DFT results

r2SCAN+rVV10//rev-vdW-DF2 run on step H2O* → OH* + H* on hfac-precovered Ir(111) (1.9 hfac/nm²), 1.61 nm² cell, hfac: hexafluoroacetylacetonate (remark: the same calculation in rev-vdW-DF2 missed its lab check on clean surfaces' barriers; the layer rearranges into a higher form than its reference, and a lower one may exist; any barrier to entering the layer is left out) finished: E_TS − E(gas-phase reactant) = -0.03 eV
rev-vdW-DF2 run on reaction Rh(EtCp)(cod)* → Rh(cod)* + (EtCp)* on Rh(211) precovered with 7.9 NH per nm², 1.78 nm² cell, cod: 1,5-cyclooctadiene (remark: this method missed its lab check on clean surfaces' barriers; any barrier to entering the layer is left out; only an estimate, as no saddle converged) finished: E_TS − E(gas-phase reactant) = 0.12 eV
optB88-vdW//rev-vdW-DF2 run on bond-breaking step MoOF4* → MoOF3* + fluorine adatom on molybdenum (110) with a preadsorbed C2H5 density of 3.6 nm⁻², surface cell area 1.12 nm² (remark: the same calculation in rev-vdW-DF2 missed its lab check on clean surfaces' barriers; the barrier may be too high, as the path starts above the reactants' lowest state) finished: E_TS − E(gas-phase reactant) = -3.17 eV, coverage-induced shift of the transition-state energy from its clean-surface value, both relative to the gas phase = 0.36 eV
rev-vdW-DF2 run on reaction Ru(C2H5)Cp(CO)2* → Ru(C2H5)Cp(CO)* + CO* on Ru(10-15) precovered with 8.9 CO per nm², surface cell area 1.69 nm² (remark: this method missed its lab check on clean surfaces' barriers; any barrier to entering the layer is left out) finished: E_TS − E(gas-phase reactant) = -1.54 eV